We ran r2SCAN meta-GGA on orthorhombic Na₂PdTe₂ (space group Cmc2₁, #36) and found that its volume is 28 Å³ per atom.
When tetragonal Ba₃Sc₂O₆ (space group I4/mmm, #139) is calculated with r2SCAN meta-GGA, the volume is 17 Å³ per atom.
We ran r²SCAN+rVV10 on monoclinic Sb₃AsO₆ (space group P2₁, #4) and found that its volume is 16 Å³ per atom.
When orthorhombic RbBi₂F₇ (space group Cmm2, #35) is calculated with r2SCAN meta-GGA, the volume is 18 Å³ per atom.